{"compound": "Al + CF3 dissociation channel of the isolated Al(CF3) molecule", "method": "CCSD(T)//ωB97X-D3(BJ)", "remark": "not checked against measurements", "dissociation energy at 0 K [eV]": 3.09}
{"compound": "the gas-phase dissociation PO2Br → PO2 + Br", "method": "PBE0-D3(BJ)//ωB97X-D3(BJ)", "remark": "not checked against measurements", "dissociation energy at 0 K [eV]": 2.86}